Computed values

At the RPBE//rev-vdW-DF2 level, the reaction Ru(chd)(CO)3* → Ru(CO)3* + chd* on Al/Ru-terminated RuAl(110) (chd: 1,3-cyclohexadiene) (remark: this method puts whole depositions too far uphill) shows an energy of reaction with all species adsorbed separately of -0.30 eV.
At the BEEF-vdW on rev-vdW-DF2 geometries level, an ordered monolayer of the phosphonic acid C2H7O3P (R-PO(OH)2 → RPO3H* + ½ H2, R = ethyl) on clean Ta(110) (packing density 4.35 molecules/nm², 1 per supercell) (remark: not checked against measurements) shows an average reaction energy per adsorbate (uncoated surface and gas as reference, negative = favourable) of -2.79 eV and a bare-surface work function Φ_0 of 5.01 eV.
At the GGA-PBEsol level, the band of the umbrella of CH3 bonded to Si (3 modes per cell) at the reacting site after the step SiMe3Cl → SiMe3* + Cl* on (-111)-oriented monoclinic HfO2 with a bare surface (simulation cell of 1.3 nm²) (remark: not checked against measurements; the product may have lower forms; rough, from few k-points) shows an integrated IR absorption intensity per cell, summed over both in-plane polarisations of 100 km/mol.
According to HSE06-D3(BJ)//r²SCAN+rVV10 with a CCSD(T) cluster correction, the reaction Si-H* + Si3H8 → Si-SiH2(SiH3)* + SiH4 (ligand exchange on a hydrogen-ended surface) on dimerized silicon (100)-(2×1) with one Si–H bond per dimer atom (simulation cell of area 1.18 nm²) (remark: not checked against measurements) has an activation energy from the adsorbed state of 2.61 eV, a TS energy relative to isolated reactants of 2.00 eV, a back-reaction barrier from the surface-bound products of 2.76 eV and an overall E_a (max. rise from any state to a later state, incl. desorption) of 2.61 eV.
According to rev-vdW-DF2, the band of the C-H stretch of CH3 bonded to In and Mo (the higher in wavenumber of 2 such; one mode per cell) at the reacting site after the step InMe3 → InMe2* + Me* on clean Mo(110) (simulation cell of 1.1 nm²) (remark: not checked against measurements; the product may have lower forms) has an absolute IR intensity A per cell (E-field perpendicular to the surface) of 5.3 km/mol.
According to HSE, B_i point defect near the interface of a-Al2O3 on a-InGa3Zn2O8 (1.4 Å into the amorphous InGa3Zn2O8 from interface 2, bonded to 4 O at charge +3, bonded to 1 Ga + 2 O at charge +1) (remark: one site in one model) has a total spin moment in charge state +2 of 1 μ_B, a distance from the B atom to its nearest bonded neighbor, O, in the +2 charge state of 1.274 Å, an IAO-based partial atomic charge on B at total charge +2 of 0.36 e and a Hirshfeld spin moment of the B atom carrying the most spin, charge state +2 of 0.35 μ_B.
According to RPBE//r²SCAN+rVV10, the removal of one surface atom as PdO(g) on O-covered Pd(111) at a coverage of 11.4 O atoms/nm², starting from the clean surface (cell area 0.79 nm²) (remark: not checked against measurements; a rebuilt layer, which a real surface needn't reach; an upper bound; its electronic state is in doubt; r2SCAN+rVV10's magnetism here may be an artefact) has a ΔE_removal at the most favorable site found, with any ligands drawn from the surface of 2.54 eV.
At the harmonic transition-state theory on rev-vdW-DF2 level, the reaction WCl* → W* + Cl* on Si-terminated tetragonal WSi2(112) precovered with 4.8 I per nm² (1.24 nm² cell) (remark: this method missed its lab check on clean surfaces' barriers; the surface itself rearranges; the layer rearranges into a higher form than its reference, and a lower one may exist; the saddle has no imaginary mode on a rigid slab) shows a log10 of the reverse rate coefficient in s⁻¹ per surface site at 300 °C, for unit coverages of the reacting species of 9.6.
At the HSE level, the (H_i + W_Hf) complex in ordered Hf0.5Zr0.5O2 (Pc, monoclinic) (polar orthorhombic phase, Hf and Zr in alternate (001) planes, charge -1, spin 1, about C1 symmetry, nucleus: Hf with 7 O at 2.04 to 2.28 Å, 3.34 Å from the atom with the most spin) shows a N↑ − N↓ in the atom's Voronoi cell of 0.006 electrons and a N_d↑ − N_d↓ in the atom's PAW sphere of 0.005 electrons.
At the ωB97M-V/SMD//B3LYP-D4 level, the intermediate in the aqueous oxidation of the Si-C bond of Si(OH)2F-CH3 (a cluster model of a low-k organosilicate) by HO2⁻ (3 further explicit waters, etchant at 1 mol/L, multistep oxidation; at this point: adduct) shows a Si-C WBO (bond to leaving group) of 0.75, an IAO-derived charge of the silicon center of 1.82 e and an intrinsic atomic orbital (IAO) charge of the departing carbon of -0.93 e.
At the HSE level, Pt_i in rutile MgF2 (P4_2/mnm, tetragonal) (remark: a lower state may be missing; spin-orbit coupling matters here, and is left out; less sure for a partly filled d or f shell; the host's gap may be too narrow; this method missed its lab check) shows a trap level E_t − E_v (2-/0) of 7.53 eV and a trap depth E_c − E_t (2-/0) of 1.93 eV.
At the RPBE//rev-vdW-DF2 level, NH3(ad) → NH2(ad) + H(ad) on Cp/Ir(111) (Cp precoverage 1.2 × 10¹⁴ cm⁻²) (A = 1.61 nm²) (remark: any barrier to entering the layer is left out) shows an E_TS − E(gas-phase reactant) of 0.80 eV.